First-principles data

Crystal & System & Functional & Remark & Segregation energy relative to the same defect in bulk Al$_2$O$_3$ (negative = favourable) [eV] \\
\hline
diffusion of the O self-interstitial along the (10-14) twin boundary in corundum Al2O3 & with charge 0 & DD-PBE0 & the same calculation in r2SCAN missed its lab check & -2.16 \\